Computed values

MnCo₂Pt₅Ni₂ (P2/m) by r2SCAN -> atomic volume 14 A^3/atom
Sr₂SeI₂ (R-3m) by rVV10 -> atomic volume 39 A^3/atom
FeAu₂Ag₆ (C2/m) by HSE06 -> magnetic moment per atom 0.4 μB/atom
CTe₂ (Pbcn) by GW (G0W0 from r2SCAN) -> theoretical E_g 2.4 eV
ZrIrAs (P-43m) by PET-OMat-S (machine-learned potential) -> arithmetic mean of the Voigt and Reuss shear moduli 50.23 GPa, VRH Young's modulus 134.0 GPa, ω_max(Γ) of the simulation cell 276.4 1/cm, relative energy vs. F-43m ordering 322.0 meV/atom, Poisson's ratio (Hill) 0.334, v_L (polycrystal) 4.545 km/s
Fe₃Co₄Pd₃ (P3m1) by MACE-MPA-0 (machine-learned potential) -> arithmetic mean of the Voigt and Reuss shear moduli 36.20 GPa, VRH Young's modulus 101.0 GPa, elastic stiffness coefficient c11 219.2 GPa, elastic stiffness coefficient c12 178.3 GPa, elastic stiffness coefficient c13 93.03 GPa, elastic stiffness coefficient c33 288.9 GPa
scheelite-type YVO₄, +2.4% biaxial strain in (100), no Poisson relaxation by r2SCAN -> theoretical smallest direct gap 3.082 eV [measured: unstrained YVO4 (I41/amd): band gap = 3.7 eV (phosphor host, Eu activated)]
TiRuAs (P-62m), lattice parameters set to TiFeAs values by PBEsol+SOC -> density of states N(E) averaged over approximately E_F ± 0.2 eV 0.687 states/eV per atom